When one adsorbed Cu atom at a B-type step (triangular microfacet) of Cu(111) with an alternating Cu–Ti step edge is calculated with RPBE (remark: the slab's magnetism may be an artefact; the added element's arrangement is assumed), the energy at the step's foot relative to the terrace is -0.632 eV.